DFT results

r2SCAN+rVV10 run on wurtzite magnesium telluride in P6₃mc, No. 186, (202̄1)-oriented surface (remark: perhaps lowered by a distortion) finished: surface energy = 0.58 J/m²
PBEsol run on hexagonal V₂MgB₆ in P6₃/mmc, No. 194, (112̄2)-oriented surface finished: surface energy = 2.85 J/m²
r2SCAN run on hexagonal BaGa₁₂O₁₉ (barium hexagallate) in P6₃mc, No. 186, (101̄0)-oriented surface finished: surface energy = 1.67 J/m²
r2SCAN run on orthorhombic Ti₄BN₂ in Cmcm, No. 63, (131)-oriented surface finished: surface energy = 2.41 J/m²
r2SCAN+U run on monoclinic FeMnF₅ in P2₁/c, No. 14, (010)-oriented surface (remark: perhaps lowered by a distortion) finished: surface energy = 0.54 J/m²
r2SCAN run on tetragonal PtRh₃Mn₄ in P4/mmm, No. 123, (112)-oriented surface finished: surface energy = 2.03 J/m²
r2SCAN run on cubic Co₆TiSc in Fm3̄m, No. 225, (110)-oriented surface finished: surface energy = 2.24 J/m²
PBEsol run on orthorhombic Pd₅CoTi₂ in Cmcm, No. 63, (010)-oriented surface finished: surface energy = 2.23 J/m²
r2SCAN run on monoclinic Hf₈C₂N₃ in C2/m, No. 12, (201̄)-oriented surface finished: surface energy = 2.35 J/m²
r2SCAN run on Hf4PtAu2Si in Amm2, (111) surface finished: surface energy = 1.74 J/m²
r2SCAN run on trigonal Th₄Sr₂H₁₃ in P3m1, No. 156, (0001)-oriented surface finished: surface energy = 0.63 J/m²
r2SCAN run on Fe2Al2Ge in I4/mmm, (001) surface finished: surface energy = 1.47 J/m²
r2SCAN run on orthorhombic MnTa₂B₄ in Immm, No. 71, (017)-oriented surface finished: surface energy = 3.07 J/m²
r2SCAN run on Ti2InN in P63/mmc, (10-13) surface finished: surface energy = 1.73 J/m²
r2SCAN run on YNb2O6 in Pnma, (201) surface finished: surface energy = 1.04 J/m²
r2SCAN+rVV10 run on monoclinic TaOI₂Br in C2/m, No. 12, (001)-oriented surface finished: surface energy = 0.13 J/m²
r2SCAN run on rhombohedral Al₃SiBC₄ in R3m, No. 160, (112̄0)-oriented surface finished: surface energy = 1.87 J/m²
r2SCAN run on HfMnGe in Pnma, (013) surface finished: surface energy = 1.94 J/m²
r2SCAN run on tetragonal Tc₂K₃O₄F₃ in I4/mmm, No. 139, (001)-oriented surface finished: surface energy = 0.15 J/m²
r2SCAN run on orthorhombic CuTiSi in Pnma, No. 62, (013)-oriented surface finished: surface energy = 2.07 J/m²
r2SCAN run on tetragonal V₅La₂Ba₃O₁₅ in P4/mmm, No. 123, (101)-oriented surface finished: surface energy = 1.30 J/m²
r2SCAN run on HfW4C5 in P63/mmc, (20-23) surface finished: surface energy = 3.41 J/m²
r2SCAN run on orthorhombic GeTcO₄ in Pmn2₁, No. 31, (001)-oriented surface (remark: perhaps lowered by a distortion) finished: surface energy = 1.57 J/m²
r2SCAN run on orthorhombic Th₃NiN₂ in Cmcm, No. 63, (111)-oriented surface, spin-unpolarized finished: surface energy = 1.17 J/m²
r2SCAN+rVV10 run on chalcopyrite GaSb₀.₅As₀.₅, (102)-oriented surface finished: surface energy = 0.75 J/m²
PBEsol run on tetragonal CoTa₂B₂ in P4/mbm, No. 127, (110)-oriented surface finished: surface energy = 3.41 J/m²
r2SCAN run on Fr3ScF6 in Fm-3m, (100) surface finished: surface energy = 0.29 J/m²
r2SCAN run on trigonal Gd₃La₁₃O₂₃ in P3m1, No. 156, (112̄0)-oriented surface finished: surface energy = 1.11 J/m²
r2SCAN run on rhombohedral Sn₂Al₃Nb₁₅ in R32, No. 155, (0001)-oriented surface finished: surface energy = 1.95 J/m²
r2SCAN run on cubic Ta₃N₄ in I4̄3d, No. 220, (100)-oriented surface (remark: perhaps lowered by a distortion) finished: surface energy = 0.08 J/m²
r2SCAN run on Zn4CoMnGe3Te9 in Cm, (40-1) surface (remark: may be polar) finished: surface energy = 0.39 J/m²
r2SCAN run on hexagonal ordered HfTe₀.₅Se₀.₅ in P6̄m2, No. 187, (112̄1)-oriented surface finished: surface energy = 1.29 J/m²